compound  symmetry  system  functional  remark  result
trigonal Ba1 Ca1 Li2 P2 (112̄0)  P3̄m1  11.0 Å thick film  sX-LDA  -  ionization energy 3.7 eV
monoclinic Ag1 Pd8 Zn2 (100)  C2/m  13.1 Å thick film  r2SCAN+SOC  doubtful: it includes the strain energy of another functional's geometry  surface energy 1.7 J/m²